Simulation summary

Co₃Mo₂Al (P4/mmm, tetragonal) by rSCAN => DOS near EF (about ±0.2 eV) 0.425 states/eV per atom
Nb₃VAu₂ (P1, triclinic) by PBEsol => DOS near EF (about ±0.2 eV) 0.682 states/eV per atom